First-principles data

aluminium selenate [R3̄] by r2SCAN shifted to the HSE06 gap => long-wavelength limit of the optical refractive index n∞ 1.68, ε∞ 2.83, n(589 nm) 1.70, zero-frequency electronic birefringence Δn(0) 0.002, optical anisotropy Δn (589 nm) 0.002, Abbe no. 54
AuIrV₆ [Pm3̄] by r2SCAN meta-GGA => net spin moment 0.00 μ_B/atom
Tl3AtBr2 [Immm] by r2SCAN+rVV10 => E_hull 40 meV per atom, density 7.04 g/cm³, formation energy per atom including spin-orbit coupling -0.690 eV per atom
GaCo₂Y [R3̄m] by r2SCAN meta-GGA => spectral width of the hyperbolic regime 0.00 eV, absorptive part ε2 of the interband dielectric function averaged from 800 to 2500 nm 24
KZrHP₂O₈ [P2/c] by r2SCAN meta-GGA => electron effective mass along a 1.2 m_e, electron effective mass along b 2.1 m_e, out-of-plane (⊥ ab) electron effective mass m* 40 m_e
ZrMo2Al4 [I4/mmm] by r2SCAN meta-GGA => bulk modulus 158 GPa
VRh5Zn2 [I4/mmm] by r2SCAN meta-GGA => occupation n_3d per V atom 3.7, mean energy of the filled vanadium 3d states measured from the Fermi level -2.35 eV, occupation n_4d per Rh atom 8.4, mean energy of the filled rhodium 4d states measured from the Fermi level -2.84 eV, occupation n_3d per Zn atom 10, mean energy of the filled zinc 3d states measured from the Fermi level -7.19 eV
orthorhombic LaBCO by r2SCAN meta-GGA => bulk modulus 124 GPa